crystal	space group	functional	remark	result
chalcopyrite BeSnAs₂	-	HSE06 with spin–orbit coupling	-	Seebeck coefficient S (undoped, DOS scattering, 600 K) 305 μV K⁻¹; Seebeck coefficient S (undoped, DOS scattering, 900 K) 185 μV K⁻¹
SmAgPb	P6₃mc	hybrid DFT (HSE06)	-	Seebeck coefficient S (undoped, DOS scattering, 300 K) 15 μV K⁻¹; Seebeck coefficient S (undoped, DOS scattering, 600 K) 40 μV K⁻¹; Seebeck coefficient S (undoped, DOS scattering, 900 K) 47 μV K⁻¹
HfZrTiPd₄As₄	Pm	r2SCAN with spin–orbit coupling	The undoped crystal's own electrons and holes change the coefficient by 10 μV/K or more up to 10²⁰ per cm³ at 300 K, up to 10²¹ at 600 K and up to 10²¹ at 900 K, and the second set's often at heavier doping and lower temperature too. Those values hang on the overlap, and on giving electrons and holes the same relaxation time. r2SCAN can close a real gap. HSE06 gives these bands no gap	Seebeck coefficient S (undoped, DOS scattering, 300 K) 14 μV K⁻¹; Seebeck coefficient S (undoped, DOS scattering, 600 K) 25 μV K⁻¹; Seebeck coefficient S (undoped, DOS scattering, 900 K) 33 μV K⁻¹
Zr₂Ni₂AlSb	I4̄2d	r2SCAN with spin–orbit coupling	The undoped crystal's own electrons and holes change the coefficient by 10 μV/K or more up to 10¹⁹ per cm³ at 600 K and up to 10²⁰ at 900 K, and the second set's often at heavier doping and lower temperature too. Those values, of which some even have their sign reversed, hang on the gap, and on giving electrons and holes the same relaxation time. HSE06 gives these bands a gap of 0.71 eV	Seebeck coefficient S (undoped, DOS scattering, 600 K) -583 μV K⁻¹; Seebeck coefficient S (undoped, DOS scattering, 900 K) -423 μV K⁻¹
AgZn2GaTe4	I-42m	r2SCAN with spin–orbit coupling	-	Seebeck coefficient S (undoped, DOS scattering, 600 K) -880 μV K⁻¹; Seebeck coefficient S (undoped, DOS scattering, 900 K) -586 μV K⁻¹
Mg₃HgTe₄	P4̄3m	r2SCAN with spin–orbit coupling	-	Seebeck coefficient S (undoped, DOS scattering, 900 K) -754 μV K⁻¹
Ba₂Cu₂S₃	C2/m	HSE06 with spin–orbit coupling	-	Seebeck coefficient S (undoped, DOS scattering, 900 K) -804 μV K⁻¹
AgGaTeSe	Cc	r2SCAN with spin–orbit coupling	The undoped crystal's own electrons and holes change the coefficient by 10 μV/K or more up to 10¹⁸ per cm³ at 900 K, and the second set's often at heavier doping and lower temperature too. Those values hang on the gap, and on giving electrons and holes the same relaxation time. r2SCAN usually makes a gap too narrow. HSE06 gives these bands a gap of 1.20 eV	Seebeck coefficient S (undoped, DOS scattering, 600 K) -607 μV K⁻¹; Seebeck coefficient S (undoped, DOS scattering, 900 K) -402 μV K⁻¹
In₂SiTe₆	C2/c	HSE06 with spin–orbit coupling	-	Seebeck coefficient S (undoped, DOS scattering, 600 K) -843 μV K⁻¹; Seebeck coefficient S (undoped, DOS scattering, 900 K) -551 μV K⁻¹
BaNb₂O₄	Pbcm	r2SCAN with spin–orbit coupling	The undoped crystal's own electrons and holes change the coefficient by 10 μV/K or more up to 10¹⁸ per cm³ at 900 K, and the second set's often at heavier doping and lower temperature too. Those values hang on the gap, and on giving electrons and holes the same relaxation time. r2SCAN usually makes a gap too narrow. HSE06 gives these bands a gap of 1.46 eV	Seebeck coefficient S (undoped, DOS scattering, 600 K) 770 μV K⁻¹; Seebeck coefficient S (undoped, DOS scattering, 900 K) 503 μV K⁻¹
Sr₃Al₂Ge₂	Immm	r2SCAN with spin–orbit coupling	The undoped crystal's own electrons and holes change the coefficient by 10 μV/K or more up to 10²¹ per cm³ at 300 K, up to 10²¹ at 600 K and up to 10²¹ at 900 K, and the second set's often at heavier doping and lower temperature too. Those values, of which some even have their sign reversed, hang on the overlap, and on giving electrons and holes the same relaxation time. r2SCAN can close a real gap. HSE06 gives these bands no gap	Seebeck coefficient S (undoped, DOS scattering, 300 K) -15 μV K⁻¹; Seebeck coefficient S (undoped, DOS scattering, 600 K) -12 μV K⁻¹; Seebeck coefficient S (undoped, DOS scattering, 900 K) -7 μV K⁻¹
K₄PdP₂S₈	P1̄	r2SCAN with spin–orbit coupling	-	Seebeck coefficient S (undoped, DOS scattering, 900 K) -574 μV K⁻¹